When the Rh(CH₂CHCH₂)(CO)₂/H₂ thermal ALD process for Rh on Rh(211) (doses: 10 Pa for 2 s then 100 Pa for 10 s, with 5 s purges) is calculated with a mean-field microkinetic model on optB88-vdW//rev-vdW-DF2 (worse than guessing on published processes) (remark: this model missed its lab check; every site acts as a step edge in the model; the precursor already loosens a ligand as it lands; the model has no sink for the precursor's carbon, so any that stays limits growth; self-limited growth), the net areal density of Rh atoms added per cycle at 100 °C is 2.1 atoms/nm² and the net areal density of Rh atoms added per cycle at 300 °C is 15 atoms/nm².
When RhSi growth on the Si-terminated (011) surface of MnP-type RhSi (lattice parameters b < a < c) by thermal ALD with RhF₆ first and SiH₃Cl second (doses: 10 Pa for 2 s then 100 Pa for 10 s, with 5 s purges) is calculated with a mean-field microkinetic model on rev-vdW-DF2 (worse than guessing on published processes) (remark: this model missed its lab check; some by-products' volatility is assumed; saturation is unsure, as dense layers rebuild the surface; no growth of RhSi; that may be false, as this functional puts deposition too far uphill; not yet steady), the net areal density of Rh atoms added per cycle at 100 °C is 0.022 atoms/nm² and the net areal density of Si atoms added per cycle at 100 °C is 0.00 atoms/nm².